First-principles data

When the initially bare surface of amorphous HfO$_2$ with sulfur replacing 2.5 oxygen atoms per square nanometer (1.20 nm² cell) is calculated with r2SCAN+rVV10 (remark: a rebuilt layer, which a real surface needn't reach; one patch of a glass that a learned potential made), the number of broken back bonds in the cell is 4.

When initially bare β-Si3N4(10-10), after adsorbing 3.0 HCl per nm² (1.32 nm² cell) is calculated with r2SCAN+rVV10 (remark: a rebuilt layer, which a real surface needn't reach), the number of broken back bonds in the cell is 3.

When silicon (100) surface, initially bare with p(2×2) buckled dimers, with 5.1 × 10¹⁴ Cl atoms/cm² adsorbed (1.18 nm² cell) is calculated with r2SCAN+rVV10, the number of broken back bonds in the cell is 0.0.

We ran r2SCAN+rVV10 on F-adsorbed Cu(110) (θ = 5.6 F/nm², initially adsorbate-free surface) (0.72 nm² cell) and found that its number of broken back bonds in the cell is 0.0.